Computed values

Task: estimate the r²SCAN result for Mo2C (Pbcn) (ζ-Fe2N-type structure, axes a < c < b, in shear on (010) along [100], other stresses relaxed) (remark: this method missed its lab check; in r2SCAN an instability sets in before the peak).
Answer: ideal shear strength τ_max (first peak of true stress vs. strain) 26.1 GPa and theoretical shear strength normalised by the shear modulus 0.138

Q: What does GGA-PBEsol give for cubic InAs (indium arsenide) (F-43m) (in shear on (111) along [1-10], other stresses relaxed) (remark: the same calculation in r2SCAN missed its lab check)?
A: The ideal shear strength τ_max (first peak of true stress vs. strain) is 3.67 GPa.